nitrogen vacancy with an added hydrogen atom near the interface of SiO2 deposited on the polar faces of GaN, at a depth of 1.3 Å in GaN, measured from interface 1 between its Ga face (0001) and SiO2; HISS (remark: one site in one model; the passivant doesn't stay bonded at the defect; includes a wider rearrangement of the stack; its depth differs with its charge; the same calculation in HSE06 missed its lab check); ε(+4/+2) − E_VBM, GaN: 1.70 eV